Calculated properties

Crystal	Space group	Case	Functional	Result	experiment
Nb₂Si	I4/mcm	-	isotropic Eliashberg theory in r²SCAN	superconducting temperature by isotropic Eliashberg theory 0.3 K	-
Sm2Dy3Ga4	P21/c	-	isotropic Eliashberg theory in r²SCAN	superconducting temperature by isotropic Eliashberg theory 0.9 K	-
Y₃MgN	Pm3̄m	-	isotropic Eliashberg theory in r²SCAN	superconducting temperature by isotropic Eliashberg theory 0.0 K	-
Sc₅SbSe₄	C2/m	spin-orbit: if heavy	Eliashberg theory (on r²SCAN's linear response, with PBEsol's spin-orbit correction)	superconducting temperature by isotropic Eliashberg theory 3.6 K; superconducting temperature by anisotropic Eliashberg theory in r2SCAN, with any correction for spin-orbit coupling 4.0 K; electron-phonon coupling λ 0.67; logarithmic mean energy of the phonons that couple in r2SCAN, with any correction for spin-orbit coupling 14.2 meV; Sommerfeld coefficient γ in r2SCAN, with any correction for spin-orbit coupling 22.43 mJ/(mol K²); London penetration depth without defects in r2SCAN, with any correction for spin-orbit coupling 60 nm	-
Ru₄Rh₅	I4/mmm	-	isotropic Eliashberg theory in r²SCAN	superconducting temperature by isotropic Eliashberg theory 1.1 K	-
Mo₂C	P3̄1m	-	isotropic Eliashberg theory in r²SCAN	superconducting temperature by isotropic Eliashberg theory 15.2 K	Mo2C (phase not stated): superconducting temperature = 2.78 K (possibly carbon-deficient)
V₄SiC₂	Cmcm	-	isotropic Eliashberg theory in r²SCAN	superconducting temperature by isotropic Eliashberg theory 0.3 K	-
Nb₄InC₂	Cmcm	-	isotropic Eliashberg theory in PBEsol	superconducting temperature by isotropic Eliashberg theory 1.8 K	-
YZr3N4	Pm-3m	-	isotropic Eliashberg theory in r²SCAN	superconducting temperature by isotropic Eliashberg theory 8.6 K	-
Zr2Si	I4/mcm	-	isotropic Eliashberg theory in r²SCAN	superconducting temperature by isotropic Eliashberg theory 0.0 K	-
Sc₃InN₂	P6₃/mmc	-	isotropic Eliashberg theory in r²SCAN	superconducting temperature by isotropic Eliashberg theory 0.0 K	-
YMoN₂	Pnma	-	isotropic Eliashberg theory in r²SCAN	superconducting temperature by isotropic Eliashberg theory 0.0 K	-
LuPdAl	P-62m	-	isotropic Eliashberg theory in r²SCAN	superconducting temperature by isotropic Eliashberg theory 0.4 K	-
Ti₈C₃N₄	C2/m	-	isotropic Eliashberg theory in r²SCAN	superconducting temperature by isotropic Eliashberg theory 0.0 K	-
NiGa5	I4/mcm	-	isotropic Eliashberg theory in r²SCAN	superconducting temperature by isotropic Eliashberg theory 0.0 K	-
YCuIn₂	I4/mmm	-	isotropic Eliashberg theory in r²SCAN	superconducting temperature by isotropic Eliashberg theory 0.0 K	-
cubic BaNbO₃	-	-	isotropic Eliashberg theory in PBEsol	superconducting temperature by isotropic Eliashberg theory 0.0 K	-
Zr2Sb	I4/mmm	-	isotropic Eliashberg theory in r²SCAN	superconducting temperature by isotropic Eliashberg theory 0.2 K	-
Sn₃Se₄	R3̄m	-	isotropic Eliashberg theory in PBEsol	superconducting temperature by isotropic Eliashberg theory 1.4 K	-
Sc3SbSe2	P-3m1	-	isotropic Eliashberg theory in r²SCAN	superconducting temperature by isotropic Eliashberg theory 1.5 K	-
NbV₂C₂	R3̄m	-	isotropic Eliashberg theory in r²SCAN	superconducting temperature by isotropic Eliashberg theory 0.5 K	-
Tb₂SeS	R3̄m	-	isotropic Eliashberg theory in r²SCAN	superconducting temperature by isotropic Eliashberg theory 0.3 K	-
NdPt₂B	P6₂22	-	isotropic Eliashberg theory in r²SCAN	superconducting temperature by isotropic Eliashberg theory 0.0 K	-
AlB2-type YB2	P6/mmm	-	isotropic Eliashberg theory in r²SCAN	superconducting temperature by isotropic Eliashberg theory 0.9 K	-
CaRu₆P₄	P6̄m2	-	isotropic Eliashberg theory in r²SCAN	superconducting temperature by isotropic Eliashberg theory 0.0 K	-
NbMoC	Fdd2	-	isotropic Eliashberg theory in r²SCAN	superconducting temperature by isotropic Eliashberg theory 1.4 K	-
Sc₂CuAl₃	R3̄m	-	isotropic Eliashberg theory in r²SCAN	superconducting temperature by isotropic Eliashberg theory 0.0 K	-
BaIrGe₃	I4mm	-	isotropic Eliashberg theory in r²SCAN	superconducting temperature by isotropic Eliashberg theory 0.2 K	-
AlTiN₂	R3̄m	-	isotropic Eliashberg theory in r²SCAN	superconducting temperature by isotropic Eliashberg theory 2.3 K	-
Ti2CuSi2	C2/m	-	isotropic Eliashberg theory in r²SCAN	superconducting temperature by isotropic Eliashberg theory 0.0 K	-
Ti4TaC4	C2/m	spin-orbit: if heavy	Eliashberg theory (on r²SCAN's linear response, with PBEsol's spin-orbit correction)	superconducting temperature by isotropic Eliashberg theory 0.0 K; superconducting temperature by anisotropic Eliashberg theory in r2SCAN, with any correction for spin-orbit coupling 0.0 K; electron-phonon coupling λ 0.23; logarithmic mean energy of the phonons that couple in r2SCAN, with any correction for spin-orbit coupling 40.4 meV; Sommerfeld coefficient γ in r2SCAN, with any correction for spin-orbit coupling 8.03 mJ/(mol K²); product of λ and the phonons' mean square energy in r2SCAN, with any correction for spin-orbit coupling 605 meV²	-
anti-CdI2-type Ti₂O	-	-	isotropic Eliashberg theory in PBEsol	superconducting temperature by isotropic Eliashberg theory 0.0 K	-